Within HSE06, CuAgGa2S3Te (space group Cm) (remark: doubtful: two programs disagree under PBEsol) is found to have a unit-cell parameter a of 7.643 Å and a ⟨d⟩ from the Ga site to its 3 NNs of 2.325 Å.
Within HSE06, CaCuAuSn2 (space group P1) is found to have an electronic DOS in a window of about ±0.4 eV centered on the Fermi energy of 0.321 states/eV per atom.
SrLaCuS3 (space group Cmcm) (+0.8% uniaxial strain parallel to [010]) was studied in PET-OMAD-S (machine-learned potential), where its volume equals 23.0 Å^3/atom.
W2NiPt (space group Pmmm) was studied in r²SCAN, where its volume equals 14.3 Å^3/atom.
Within r2SCAN-L, MgSnAs2O8 (space group C2/m) (with the lattice vectors of MgSnP2O8) (remark: doubtful) is found to have a reciprocal of the direction-averaged inverse hole effective mass of 1.765 m0.
Within PBEsol, Sb3P5O14 (space group P-1) is found to have a formation energy per atom of -1.52 eV/atom.
Within PBEsol+DMFT, YTi3N4 (space group P63/mmc) (with the lattice vectors of YHf3N4) is found to have a maximum PM-phase persistent d-shell moment of 0.138 μ_B, a largest instantaneous d-shell moment m_inst of 1.417 μ_B and a m*/m_band of 1.214.
Within PBEsol, LiMgPtPb (space group F-43m) is found to have a lowest zone-center optical phonon frequency (negative if imaginary) of 98.05 1/cm.
Within PBEsol, In5CN4 (space group I4/m) is found to have a volumetric mass density of 8.348 g/cm3, a ⟨dNN⟩ of 2.313 Å, a unit-cell parameter a of 7.397 Å, a cell length c of 4.669 Å and a ⟨d⟩ from the In site to its 6 NNs of 2.338 Å.
MoAsP (space group Pca21) (biaxially strained by -1% in the (001) plane) was studied in HSE06, where its electronic DOS in a window of about ±0.4 eV centered on the Fermi energy equals 0.129 states/eV per atom, its elastic strain energy equals 3.631 meV atom⁻¹ and its mean biaxial stress (tension positive) equals -3.839 GPa.
LaCoNb2O7Br (space group P4/mmm) was studied in r²SCAN, where its volume equals 14.9 Å^3/atom.
Within PET-OMAD-S (machine-learned potential), Pt5ZnP (space group P4/mmm) (P = 2.5 GPa) is found to have a volume of 14.6 Å^3/atom.